{"compound": "rhombohedral As3Ca6P", "space_group": "R-3m, #166", "method": "LAK", "hole mass (harmonic mean over directions) [m_e]": 0.818}
{"compound": "Li3Al2NiO6", "space_group": "C2/m", "method": "DFT (PBEsol)", "largest spin moment on one atom [μB]": 0.699}
{"compound": "InVO4", "space_group": "Cmmm", "system": "on the lattice of FeVO4", "method": "DFT (PBE)", "mean distance to the nearest neighbour [Å]": 1.817, "mean distance from the In site to its 6 nearest neighbours [Å]": 2.001}
{"compound": "trigonal C2Ge5Pb", "space_group": "P3m1, #156", "method": "r2SCAN+rVV10", "energy of formation [eV/atom]": 1.16}
{"compound": "FePtNi2", "space_group": "P-6m2", "system": "+2.4% uniaxial strain along [1-100]", "method": "AM05", "density of states within about 0.2 eV of the Fermi level [states/eV per atom]": 1.130, "mean Fermi velocity [10⁵ m/s]": 2.788, "spin polarisation near the Fermi level [%]": -65.43, "largest spin moment on one atom [μB]": 2.676}
{"compound": "tetragonal CdTe5Zn4", "space_group": "I-4m2, #119", "method": "PET-OMAD-S (machine-learned potential)", "energy of formation [eV/atom]": -0.39}
{"compound": "tetragonal Mg4SeTe3", "space_group": "P-4m2, #115", "method": "MS2", "theoretical smallest direct gap [eV]": 2.767}
{"compound": "Bi2Pb2O7", "space_group": "Fd-3m", "method": "SCAN", "remark": "doubtful: the average over energy may be far from the value at the Fermi level itself, and can even change the other way", "density of states within about 0.4 eV of the Fermi level [states/eV per atom]": 0.316}
{"compound": "cubic HfSiV", "space_group": "F-43m, #216", "method": "DFT (PBEsol)", "remark": "doubtful: it includes the strain energy of another functional's geometry", "energy of formation [eV/atom]": 0.39}
{"compound": "tetragonal CdO4Sn3", "space_group": "P4mm, #99", "method": "PBE+D3(BJ)", "mean electron mass [m_e]": 0.92}
{"compound": "trigonal Al4SSe3", "space_group": "P3m1, #156", "method": "PBE+D3(BJ)", "volume [Å³/atom]": 23.7}
{"compound": "orthorhombic Ga2HfNi2Sr", "space_group": "Imm2, #44", "system": "at 0.5 GPa", "method": "SevenNet-0 (machine-learned potential)", "volume [Å³/atom]": 18.6}
{"compound": "monoclinic GeO6Si2", "space_group": "C2, #5", "system": "ε_[001] = +1.6%, uniaxial", "method": "DFT (PBEsol)", "longest distance from Si to its first shell of neighbours [Å]": 1.643, "mean transverse strain [%]": -0.342}
{"compound": "monoclinic As2MgO7Zn", "space_group": "C2, #5", "system": "ordering with C2 symmetry, 33% of pairs unlike", "method": "SevenNet-0+D3(BJ) (machine-learned potential)", "bulk modulus [GPa]": 111}
{"compound": "rhombohedral AsIn5PSb3", "space_group": "R3m, #160", "method": "PET-MAD-S 1.6 (machine-learned potential)", "energy of formation [eV/atom]": -0.25}
{"compound": "tetragonal BaHfO6Sc2", "space_group": "P4/mmm, #123", "method": "MACE-MPA-0 (machine-learned potential)", "remark": "without LO-TO splitting", "top optical phonon [cm-1]": 848}
{"compound": "orthorhombic NiPdSn8", "space_group": "C222, #21", "method": "DFT (PBEsol)", "volume [Å³/atom]": 22.9}
{"compound": "trigonal CInSnV", "space_group": "P3m1, #156", "system": "at 2 GPa", "method": "DFT (PBEsol)", "density of states within about 0.2 eV of the Fermi level [states/eV per atom]": 0.602, "spin polarisation near the Fermi level [%]": 14.54, "largest spin moment on one atom [μB]": 0.228}
{"compound": "trigonal As2GaIn", "space_group": "P3m1, #156", "method": "PET-OMAD-S (machine-learned potential)", "lowest optical phonon at the zone centre (negative if imaginary) [cm⁻¹]": 44.95}
{"compound": "diamond-cubic Ge", "space_group": "Fd-3m", "method": "DFT-LDA", "bulk modulus [GPa]": 68, "measured": "bulk modulus 75.2 GPa (single crystal, 298 K, from single-crystal stiffnesses)"}
{"compound": "LiMn2O3F", "space_group": "Pnma", "method": "r2SCAN meta-GGA", "net moment [μB/atom]": 1.14}
{"compound": "monoclinic GeN4Si2", "space_group": "P2_1/m, #11", "system": "(010) plane strained biaxially by +1%", "method": "DFT (PBE)", "theoretical smallest direct gap [eV]": 3.627}
{"compound": "tetragonal Ga3In5N8", "space_group": "P-4, #81", "method": "RPBE+D3", "remark": "doubtful: it includes the strain energy of another functional's geometry", "energy of formation [eV/atom]": -0.02}
{"compound": "In2Ga4ScAlSe12", "space_group": "P1", "system": "-1.5% biaxial strain in the (010) plane", "method": "PBEsol0", "theoretical band gap [eV]": 1.97}